Computed values

r²SCAN gives SZO [Pnma] (-2% uniaxial strain along [010]) a maximum distance from Sr to its first-shell neighbors of 2.917 Å and a mean transverse strain ε_trans of 0.490 %.
PBE predicts that SrHgPBr [Pmm2] (-2% uniaxial strain along [001]) has a maximum distance from Sr to its first-shell neighbors of 3.217 Å.
r²SCAN gives Sr2Ca2As2O [Cmm2] (+2% biaxial strain in the (100) plane) a maximum distance from Sr to its first-shell neighbors of 2.806 Å and an out-of-plane strain normal to (100) of -1.084 %.
r²SCAN predicts that Ba3SrMo4O16 [P1] has a maximum distance from Sr to its first-shell neighbors of 2.689 Å.
PBEsol predicts that BST50 [Cm] (+0.5% uniaxial strain along [100]) has a maximum distance from Sr to its first-shell neighbors of 2.944 Å.
PBE predicts that STO [Amm2] (+2% biaxial strain in the (010) plane) has a maximum distance from Sr to its first-shell neighbors of 3.041 Å and an out-of-plane strain normal to (010) of -0.904 %.
LDA gives SrPbTiSnO6 [Pmm2] (+1.5% biaxial strain in the (001) plane) a maximum distance from Sr to its first-shell neighbors of 2.961 Å and an out-of-plane strain normal to (001) of -1.266 %.
r²SCAN predicts that Ba2SrTi3O9 [Cm] (-1% biaxial strain in the (001) plane) has a maximum distance from Sr to its first-shell neighbors of 2.867 Å.
PBEsol predicts that ordered SrGa1.5Al2.5 [P2] (at 2 GPa) has a maximum distance from Sr to its first-shell neighbors of 3.546 Å and a volume strain εV of -3.177 %.
PBEsol predicts that BaSrZrHfO6 [Pmmm] has a maximum distance from Sr to its first-shell neighbors of 2.932 Å.
PBEsol gives Sr2Cu2SiGe [Pmm2] (-1% biaxial strain in the (001) plane) a maximum distance from Sr to its first-shell neighbors of 3.365 Å and an out-of-plane strain normal to (001) of 0.965 %.
PBEsol predicts that Sr3Ca3Au2Hg2 [Amm2] (+1% biaxial strain in the (001) plane) has a maximum distance from Sr to its first-shell neighbors of 3.903 Å and an out-of-plane strain normal to (001) of -0.950 %.
PBE predicts that SrPbHf2O6 [Pmm2] has a maximum distance from Sr to its first-shell neighbors of 3.157 Å.
PBEsol gives BaSrZr2O6 [Pmm2] (-1% uniaxial strain along [010]) a maximum distance from Sr to its first-shell neighbors of 3.217 Å and a mean transverse strain ε_trans of 0.245 %.
r²SCAN predicts that SrCaC2O6 [Pmc21] has a maximum distance from Sr to its first-shell neighbors of 2.785 Å.
PBEsol gives SRO [Imma] a maximum distance from Sr to its first-shell neighbors of 2.552 Å.
r²SCAN gives CsRbSr2Cl6 [Amm2] (+1% biaxial strain in the (001) plane) a maximum distance from Sr to its first-shell neighbors of 2.928 Å and an out-of-plane strain normal to (001) of -1.635 %.
r²SCAN predicts that SrLuCuS3 [Cmcm] has a maximum distance from Sr to its first-shell neighbors of 3.088 Å.
PBEsol predicts that SrBi [Cmcm] (at 3 GPa) has a maximum distance from Sr to its first-shell neighbors of 3.903 Å and a volume strain εV of -7.690 %.
PBE gives Sr2SnZrO6 [Amm2] (at 8 GPa) a maximum distance from Sr to its first-shell neighbors of 2.914 Å and a volume strain εV of -4.758 %.
r²SCAN predicts that Sr2HfTiO6 [Pmm2] (-1.5% biaxial strain in the (001) plane) has a maximum distance from Sr to its first-shell neighbors of 3.075 Å and an out-of-plane strain normal to (001) of 1.315 %.
PBEsol gives SrBiO2I [Cmcm] (-1% uniaxial strain along [100]) a maximum distance from Sr to its first-shell neighbors of 2.460 Å and a mean transverse strain ε_trans of 0.282 %.
PBE gives SrAg2 [Imma] (+1% biaxial strain in the (001) plane) a maximum distance from Sr to its first-shell neighbors of 4.239 Å and an out-of-plane strain normal to (001) of -0.911 %.
r²SCAN predicts that SrZn2N2 [P2/m] (-1.6% uniaxial strain along [100]) has a maximum distance from Sr to its first-shell neighbors of 3.411 Å and a mean transverse strain ε_trans of 0.475 %.